Computed values

With r²SCAN, we obtain for the (010) surface plane of potassium thallium bromide K₂TlBr₃ in No. 71 (16.3 Å thick layer) an ionization energy of 5.73 eV. Calculations on Fe-site Au (Au(Fe)) in iron aluminum silicide Fe₂Al₃Si in No. 227 (substituted fraction x = 1/8) with mTASK (remark: doubtful: the cells may be in different spin or electronic states, so their differences needn't come from the stated change) yield a near-Fermi-level density of states (DOS, window half-width ≈ 0.4 eV) of 0.416 states/eV per atom and a total spin moment ms of the cell of 2.816 μB. Calculations on Mg substituting for Ta in TaTe4 in C2/c (1 in 6) with r²SCAN (remark: doubtful) yield an energy of substitution of 0.17 eV. Calculations on the intermetallic WPd₄(101̄1) surface in No. 166 (4.8 Å thick layer) with PBEsol yield a near-Fermi-level density of states (DOS, window half-width ≈ 0.2 eV) of 1.316 states/eV per atom.